{"formula": "Al5Mo7N14", "sg": "Cmcm", "xc": "DFT-r2SCAN", "E_form [eV/atom]": -0.95}
{"formula": "LiGaS₂", "sg": "I4̄2d", "xc": "r²SCAN+rVV10", "E_form [eV/atom]": -1.19}
{"formula": "CsTaS₃", "sg": "Cmc2₁", "xc": "r²SCAN+rVV10", "E_form [eV/atom]": -1.37}
{"formula": "Na₁₇Li₃H₂(CH₃)₂(CN₂)₈", "sg": "P1", "xc": "r²SCAN+rVV10", "E_form [eV/atom]": -0.49}
{"formula": "CsNb₃SnSb₂", "sg": "P3̄m1", "xc": "r²SCAN+rVV10", "E_form [eV/atom]": -0.38}
{"formula": "Ir₂Nb₉N₈", "sg": "R3m", "xc": "DFT-r2SCAN", "E_form [eV/atom]": -1.12}
{"formula": "CaCoC₂", "sg": "Amm2", "xc": "DFT-r2SCAN", "E_form [eV/atom]": -0.12}
{"formula": "Na₂MgSnSi₄O₁₂", "sg": "C2", "xc": "DFT-r2SCAN", "E_form [eV/atom]": -2.76}